First-principles data

At the rev-vdW-DF2 level, CO2_ad on N-term. ε-TaN(10-11) shows a minimum bond length from adsorbed-species oxygen to surface tantalum of 2.14 Å, a minimum bond length from adsorbed-species carbon to surface tantalum of 2.20 Å and a longest O-C bond length in the adsorbate of 1.46 Å.
According to detailed balance with unit sticking on RPBE//rev-vdW-DF2, Al(EtCp) adsorbed on Al/Ir-terminated IrAl(110) (remark: the same calculation in rev-vdW-DF2 missed its lab check on binding energies) has a log10 k_des (s⁻¹) at 200 °C of -8.9, a log10 k_des (s⁻¹) at 300 °C of -4.3 and a log10 k_des (s⁻¹) at 400 °C of -1.0.